DFT results

According to RS-DDH, orthorhombic tridymite (SiO2) (C222_1) (at 1.5 GPa) has a calculated E_gap of 10.23 eV. In experiments on SiO2 (phase not stated) at ambient pressure, the band gap is 9.0 eV (300 K).

According to DFT (PBEsol), Ba2GeSe4 (P2_1/m) (remark: without LO-TO splitting) has a highest-frequency Γ mode without LO–TO splitting of 285 1/cm.

According to MACE-MPA-0 (machine-learned potential), TiCuZn (P6_3/mmc) has a formation energy from the elements of -0.15 eV/atom.

At the DD-r2SCANH level, SrMg2O3 (Immm) (in the unit cell of BaMg2O3) shows a calculated minimum direct band gap of 5.894 eV.

At the r2SCAN+rVV10 level, ZrPbPtS6 (P3m1) shows an atomic volume of 21.8 Å^3/atom.

According to DFT (PBEsol), ordered Cd0.25Hg0.75Te (I-42m) (at 2 GPa) (remark: without LO-TO splitting) has a highest-frequency Γ mode without LO–TO splitting of 163 1/cm.

According to DFT (PBEsol), Ga2AlAs3 (I-4m2) (remark: without LO-TO splitting) has a highest-frequency Γ mode without LO–TO splitting of 373 1/cm.

At the Stillinger-Weber (force field) level, Hg2Cd4SeTe5 (P3m1) shows a G_Hill of 18.78 GPa, an isotropic Young's modulus in the Voigt–Reuss–Hill (VRH) scheme of 49.31 GPa, a C11 of 70.60 GPa, a C12 of 32.59 GPa, a C13 of 28.78 GPa and a C33 of 73.30 GPa.

At the HSE06 hybrid DFT level, Sr2In2O5 (I-42m) (in the unit cell of Ba2In2O5) shows a calculated E_gap of 2.85 eV.

At the rVV10 level, Nb3WO8 (R3m) (remark: doubtful: the cell and its end members may not have kept one structure) shows a formation energy referenced to the R3m phases of NbO2 and WO2 of 3.099 meV per atom.

According to MACE-MPA-0 (machine-learned potential), Mo2Ru3Ag3 (Amm2) has a lowest zone-center optical phonon frequency (negative if imaginary) of 31.02 1/cm.

According to r2SCAN meta-GGA, Pb3CdSnS5 (R3m) (-0.5% uniaxial strain along [0001]) (remark: without LO-TO splitting) has a highest-frequency Γ mode without LO–TO splitting of 247 1/cm.

At the HSE06 hybrid DFT level, CdSnSb2 (I-42d) (+2.4% biaxial strain in the (100) plane, other dimensions held) shows a total energy per atom referenced to zero strain of 10.74 meV per atom and an average in-plane stress (σxx + σyy)/2 (tensile > 0) of 1.869 GPa.

At the HSE06+D3(BJ) level, V2CAs2 (C2/m) shows an electronic DOS in a window of about ±0.4 eV centered on the Fermi energy of 0.392 states/eV per atom.

At the MS2 level, Sc2AlHg (Fm-3m) shows an electronic DOS in a window of about ±0.2 eV centered on the Fermi energy of 0.748 states/eV per atom and a mean Fermi speed of 3.219 10⁵ m/s.

At the PET-OMAD-S (machine-learned potential) level, ordered Sn0.4Si0.1Ge0.5 (R3m) shows a C44 of 20.96 GPa, a Poisson's ratio (Voigt–Reuss–Hill average) of 0.302, a Vickers hardness (empirical model) of 3.574 GPa, a polycrystalline longitudinal elastic wave velocity vl of 3.953 km/s, a S-wave velocity of the polycrystalline material of 2.106 km/s and a Debye temperature derived from elastic moduli of 233.7 K.

According to HSE06 hybrid DFT, RbLiSnCl6 (P312) ((0001) biaxial strain, ε = +1.6%) has a calculated minimum direct band gap of 4.493 eV, a total energy per atom referenced to zero strain of 1.293 meV per atom and an average in-plane stress (σxx + σyy)/2 (tensile > 0) of 0.415 GPa.

According to r2SCAN meta-GGA, Ca2HgNP (P4/mmm) has a C33 of 154.8 GPa, a C44 of 37.99 GPa, a Poisson's ratio (Voigt–Reuss–Hill average) of 0.251, a polycrystalline longitudinal elastic wave velocity vl of 4.921 km/s, a S-wave velocity of the polycrystalline material of 2.836 km/s and a Debye temperature derived from elastic moduli of 346.0 K.

According to GFN1-xTB (tight binding), In7As6Sb (R3m) has an atomic volume of 29.0 Å^3/atom.

At the HSEsol level, CaRhNiGa2 (I-4m2) shows an atomic volume of 17.0 Å^3/atom.

At the r2SCAN meta-GGA level, HgPb2Cl4 (C2/m) (in the unit cell of HgPb2Br4) shows a lowest zone-center optical phonon frequency (negative if imaginary) of 11.82 1/cm.

According to HSE03, Pd4AgAl5 (P4/mmm) has an electronic DOS in a window of about ±0.2 eV centered on the Fermi energy of 0.266 states/eV per atom.

At the r2SCAN+rVV10 level, MoV2S6 (R-3) (under uniaxial strain of +2.4% in the [11-20] direction, other dimensions fixed) (remark: without LO-TO splitting) shows a highest-frequency Γ mode without LO–TO splitting of 436 1/cm.

At the r2SCAN meta-GGA level, Ru6Zn2Si3Ge (I4mm) (remark: doubtful: the cell and its end members may not have kept one structure) shows a formation energy referenced to the P4/mmm phases of Ru3ZnSi2 and Ru3ZnGe2 of 10.80 meV per atom.

According to HSE12, HfTiN2O (I4mm) has a calculated minimum direct band gap of 2.922 eV.

At the SevenNet-0 (machine-learned potential) level, ordered MgSe0.8Te0.2 (R3m) shows a formation energy from the elements of -1.17 eV/atom.

At the AM05 level, ScNbC2 (R-3m) (in the unit cell of TiNbC2) shows an electronic DOS in a window of about ±0.2 eV centered on the Fermi energy of 0.152 states/eV per atom and a mean Fermi speed of 5.323 10⁵ m/s.

According to CHGNet 0.3.0 (machine-learned potential), ordered In0.2Ga0.8Sb (R3m) (remark: without LO-TO splitting) has a highest-frequency Γ mode without LO–TO splitting of 136 1/cm.

According to DFT-LDA, CaIr2Ge2 (I4/mmm) has an electronic DOS in a window of about ±0.2 eV centered on the Fermi energy of 0.277 states/eV per atom.

At the WC level, CaLi2As2 (P-3m1) shows an electronic DOS in a window of about ±0.2 eV centered on the Fermi energy of 0.591 states/eV per atom.

At the revTPSS level, Ag4SiGeO6 (Cm) shows an electronic DOS in a window of about ±0.4 eV centered on the Fermi energy of 0.293 states/eV per atom.

At the MACE-MPA-0 (machine-learned potential) level, Ga2B4As3Bi3 (P3m1) shows a formation energy from the elements of 0.34 eV/atom.